Calculated properties

| Formula | Symmetry | Case | Functional | Remark | Result |
|---|---|---|---|---|---|
| MgInAlO4 | Imma | -2.25% biaxial strain in the (001) plane | r²SCAN+D3(BJ) | - | CBM effective mass 0.33 m_0 |
| orthorhombic TaW₃Te₈ | No. 44 | - | DFT (LDA) | doubtful | density of states within about 0.4 eV of the Fermi energy 0.293 states/eV per atom |
| tetragonal Lu₂CH₂ | No. 119 | on the lattice of Y2CH2 | hybrid DFT (HSE06) | - | computed band gap 1.3 eV |
| rhombohedral ordered Ga₁.₅Al₀.₅O₃ | No. 146 | - | MACE-MPA-0 (machine-learned potential) | - | elastic constant C44 87.28 GPa; polycrystalline Poisson's ratio ν (Hill average) 0.294; longitudinal wave velocity of the polycrystalline aggregate 7.759 km s⁻¹; shear sound speed (polycrystalline) 4.188 km s⁻¹; Debye temperature from elastic constants 654.0 K |